DFT results

[PBEsol] Cr2RhCo (Fm-3m): formation energy = 0.22 eV per atom